{"formula": "clean Cu(111)", "case": "(cyclopentadienyl)tris(dimethylamido)hafnium adsorbed on a full inhibitor layer of acetylacetone (enol) (bound by Hacac → C5H7O2* + ½ H2; 2.7 per nm²), less one molecule per cell,, 1.48 nm² cell", "xc": "optB88-vdW//r²SCAN+rVV10", "remark": "not checked against measurements", "molecular adsorption energy (negative if bound) [eV]": -1.31}
{"formula": "a Si dangling bond (backed by three C) near the interface of SiO2 on the polar faces of 4H-SiC (model 2)", "case": "0.7 Å into the 4H-SiC from interface 1, the Si face, (0001), of 4H-SiC against SiO2, total charge 0, reaction: Si• + H2 → Si-H + H", "xc": "RPBE", "remark": "one path at one site in one model; the same calculation in HSE06 missed its lab check", "energy of the initial state relative to the neutral dangling bond alone and H2 in the gas [eV]": 0.89, "reaction energy from separated reactants to separated products [eV]": 1.07}
{"formula": "O-site F dopant in a-Ga2O3", "case": "mean over sites", "xc": "DD-PBE0", "remark": "a learned potential made the glass; not checked against measurements", "transition level below conduction band (+1/-1) [eV]": 0.55}
{"formula": "clean (100) surface of silicon with p(2×2) ordering of buckled dimers", "case": "N atom (in C8H24N4Ta; bonded to 2 C and Ta; one of 3 alike) of reacted Ta(NMe2)5 (split into C6H18N3Ta (on Si) and 2 × C2H6N (on Si)), coverage 0.85 per nm²", "xc": "r²SCAN ΔSCF on r²SCAN+rVV10 geometries", "remark": "not checked against measurements; other products may be lower", "core-level N 1s binding-energy shift (relative to N bonded to 2 C and Ta in gaseous Ta(NMe2)5, the mean over its unlike such atoms) [eV]": 1.49, "initial-state part of the N 1s shift (relative to N bonded to 2 C and Ta in gaseous Ta(NMe2)5, the mean over its unlike such atoms) [eV]": 2.97, "final-state (screening) part of the N 1s shift (relative to N bonded to 2 C and Ta in gaseous Ta(NMe2)5, the mean over its unlike such atoms) [eV]": -1.48}
{"formula": "Ca/Ti co-substituted wurtzite GaN with cation-site fractions of 12.5% Ca and 12.5% Ti", "case": "stress-free, one quasi-random Ga36Ca6Ti6N48 cell, single domain", "xc": "PBEsol", "remark": "the same calculation in r2SCAN+rVV10 missed its lab check", "piezoelectric constant d33 [pm/V]": 6.6, "piezoelectric constant d31 [pm/V]": -2.7, "piezoelectric constant d15 [pm/V]": -3.7, "piezoelectric constant d33,f of a clamped film (along c) [pm/V]": 4.40}
{"formula": "Mg/Zr co-substituted wurtzite AlN with cation-site fractions of 8.33% Mg and 8.33% Zr", "case": "(0001) film at +2% biaxial strain, one quasi-random Al40Mg4Zr4N48 cell", "xc": "PBEsol", "remark": "not checked against measurements", "longitudinal sound speed along c at open circuit [km/s]": 9.04}
{"formula": "amorphous HfO2 with 6.7 OH per nm²", "case": "reaction [C4H9N]H* + HfCp(NMe2)3 → [C4H9N]Hf(C5H5)(NMe2)2* + HNMe2 (HfCp(NMe2)3 = (cyclopentadienyl)tris(dimethylamido)hafnium) at a full inhibitor layer of butylamine (bound by BuNH2 + OH* → C4H10N* + H2O; 4.2 per nm²), 1.19 nm² cell", "xc": "optB88-vdW//r²SCAN+rVV10", "remark": "not checked against measurements; a higher saddle may lie on the way; one patch of a glass that a learned potential made", "transition-state energy (relative to the separated reactants) [eV]": 1.96, "activation barrier (from the adsorbed state) [eV]": 3.08}
{"formula": "single Cd atom on a pristine 2D InSe sheet, one monolayer thick and freestanding", "xc": "r²SCAN+rVV10", "remark": "this method missed its lab check", "binding energy (at its deepest site, against the free atom, positive if bound) [eV]": 0.19, "energy relative to the free atom (at the transition state for passing through) [eV]": 1.43, "energy relative to bulk Cd (at its deepest site) [eV]": 1.13, "energy relative to bulk Cd (at the transition state for passing through) [eV]": 2.76}
{"formula": "Zr-alloyed RP Sr2TiO4 (2 Ti → Zr per 4 f.u.)", "case": "lowest arrangement found, stress-free, space group P21/c, the ideal Ruddlesden-Popper cell's axes a ≤ b", "xc": "LDA", "remark": "the same calculation in r2SCAN+rVV10 missed its lab check", "soft-mode frequency along a [cm-1]": 148, "soft-mode frequency along b [cm-1]": 148, "soft-mode frequency along c [cm-1]": 202, "soft-mode share of the ionic permittivity along a": 0.13, "soft-mode share of the ionic permittivity along b": 0.13, "soft-mode share of the ionic permittivity along c": 0.20}
{"formula": "the aqueous equilibrium [Cu(H2O)6]²⁺ + C7H3NO4²⁻ ⇌ [Cu(C7H3NO4)(H2O)2] + 4 H2O", "case": "ligand, in any protonation state: dipicolinate", "xc": "r²SCAN-D4/SMD//B3LYP-D4 with 12 explicit outer waters", "remark": "the same calculation in ωB97M-V/SMD missed its lab check; the method's mean absolute error on like measurements is 1.9 log units; a structure keeps a stray imaginary mode", "log10 of the binding constant at 25 °C": 16.7}
{"formula": "(CH3)3CNH2 on a tetragonal MoSi2(110) surface terminated by both Mo and Si atoms", "xc": "RPBE//rev-vdW-DF2", "remark": "the same calculation in rev-vdW-DF2 missed its lab check", "adsorption energy (negative if bound) [eV]": -0.41, "formation energy (against CH4(g), NH3(g) and H2(g)) [eV]": 2.92}
{"formula": "pristine RuAl (110) facet", "case": "surface Ru atom (bonded to 6 Al and 4 Ru, and to O of the adsorbate; level with the adsorbate-free surface's top heavy atom) beside reacted NO (split into N (on Al and Ru) and O (on Al and Ru)), coverage 1.00 per nm²", "xc": "r²SCAN on r²SCAN+rVV10 geometries", "remark": "other products may be lower", "Bader charge of Ru (ground state) [e]": -1.44, "Bader charge of Ru (with the core hole, counting its charge) [e]": -1.33}
{"formula": "Ta", "sg": "Im-3m, no. 229", "case": "in tension along [221], other stresses relaxed", "xc": "r²SCAN", "transverse strain (along [1-10], at 15% tensile strain) [%]": -3.2, "transverse strain (along [1-10], at 17.5% tensile strain) [%]": -3.5, "transverse strain (along [1-10], at 20% tensile strain) [%]": -3.6}
{"formula": "lanthanum-doped wurtzite GaN (33.3% of cation sites)", "case": "stress-free, one quasi-random Ga32La16N48 cell, single domain", "xc": "r²SCAN", "remark": "not checked against measurements", "elastic constant C11 [GPa]": 176, "elastic constant C12 [GPa]": 100, "elastic constant C13 [GPa]": 99, "elastic constant C33 [GPa]": 209, "elastic constant C44 [GPa]": 36}
{"formula": "neutral Na atom interacting with a neutral Tl atom in vacuum", "case": "lowest electronic state found, head-on collision, by centre-of-mass energy", "xc": "scalar-relativistic Hartree-Fock", "remark": "not checked against measurements", "distance of closest approach (at 300 eV) [Å]": 0.787, "distance of closest approach (at 1000 eV) [Å]": 0.552, "distance of closest approach (at 3000 eV) [Å]": 0.379}
{"formula": "one Fe atom adsorbed on free-standing monolayer h-BN with a six-atom (one-ring) hole whose 6 rim atoms are each capped by one H", "xc": "RPBE on r²SCAN+rVV10 geometries", "remark": "not checked against measurements; a lower path may be missing; assumes that the spin changes freely", "barrier to pass through the sheet from where it lands [eV]": 0.60}
{"formula": "In-Ga-Zn oxide (amorphous, 1:3:2 metal atomic ratio)", "case": "O vacancy (charge +1; the missing O was bonded to 1 In, 1 Ga and 2 Zn; nearest metals Ga at 1.6 Å, Zn at 1.8 Å, In at 2.6 Å, Zn at 2.8 Å and Ga at 3.4 Å)", "xc": "r²SCAN", "remark": "not checked against measurements; a learned potential made the glass; this form is never the stable one in HSE06", "standard deviation of the whole ESR pattern from In, Ga and H hyperfine splittings [mT]": 83.4, "standard deviation of the whole ESR pattern from In, Ga and H hyperfine splittings (without the nucleus that adds most) [mT]": 4.9, "participation ratio of the spin (as a share of a cell of about 170 atoms)": 0.036}
{"formula": "cubic AlAs", "case": "Au at the Al position", "xc": "HSE06", "zero phonon line (electron capture at charge 0) [eV]": 1.28, "relaxation energy (electron capture at charge 0) [eV]": 0.18, "mean phonon energy (electron capture at charge 0) [meV]": 33, "lower bound on the Huang Rhys factor (electron capture at charge 0)": 5.4, "classical barrier to nonradiative capture (electron capture at charge 0) [eV]": 1.68, "emission peak if radiative (electron capture at charge 0) [eV]": 1.10}
{"formula": "AlCu", "sg": "C2/m, no. 12", "case": "Al–vacancy pair on the Cu sublattice, cell with β = 125°", "xc": "PBEsol", "remark": "the same calculation in r2SCAN missed its lab check on diffusion in compounds; a lower path may exist; the path runs obliquely to this direction", "migration barrier (along c) [eV]": 1.45, "activation energy of diffusion, formation plus migration (along c, stoichiometric crystal at 300 °C) [eV]": 2.24, "migration barrier counted from the lowest metastable state on its path (along c) [eV]": 1.36}
{"formula": "a single Cu adatom on Ru(0001) with In in a quarter of its top layer", "xc": "transition-state theory on RPBE with PBEsol's prefactor", "remark": "not checked against measurements; the added element's arrangement is assumed", "rate per path of hopping in the easiest direction (25 °C) [s⁻¹]": 2000, "rate per path of hopping in the easiest direction (100 °C) [s⁻¹]": 130000, "rate per path of hopping in the easiest direction (250 °C) [s⁻¹]": 1.6e+07, "rate per path of hopping in the easiest direction (400 °C) [s⁻¹]": 2.2e+08}
{"formula": "yttrium-doped ZrO2 in the polar Pca2_1 phase, Y on 6.25% of cation sites with compensating V_O on 1.56% of O sites", "case": "(001) film at +3% biaxial strain, one quasi-random Zr30Y2O63 cell, uniform polarization reversal with oxygen crossing the cation planes, through Pbcm", "xc": "LDA", "remark": "not checked against measurements", "switching barrier [meV per formula unit]": 128.9, "energy of the reversed state relative to the start, with the dopants left in place [meV per formula unit]": 3.1, "spontaneous polarization (half the charge switched along c) [μC/cm²]": 68.6}
{"formula": "the gas-phase dissociation AlH(NEt2) → Al(NEt2) + H", "xc": "CCSD(T)//ωB97X-D3(BJ)", "remark": "not checked against measurements", "bond dissociation energy at 0 K [eV]": 1.77}
{"formula": "an O vacancy in amorphous In-Ga-Zn oxide (In:Ga:Zn = 2:1:1)", "case": "171-atom sample no. 4", "xc": "HSE06 + transition-state theory with r²SCAN prefactors", "remark": "a learned potential made the glass; not checked against measurements; the highest saddle's energy is only estimated; corrected for the glass's own relaxation", "activation energy of the defect's diffusivity (charge +2, 100 to 400 °C) [eV]": 1.07, "log10 of the diffusivity's Arrhenius prefactor in cm²/s (charge +2, 100 to 400 °C)": -1.9}
{"formula": "W (bcc) Sigma 13 (320)[001] STGB", "xc": "PBEsol", "remark": "not checked against measurements", "work of separation [J/m²]": 5.40}